DFT results

| formula | functional | remark | ΔE_form with CH4, H2O and H2 gases as the energy reference [eV] |
|---|---|---|---|
| CCHCHO on Ru(0001) | RPBE//rev-vdW-DF2 | the same calculation in rev-vdW-DF2 missed its lab check | 4.00 |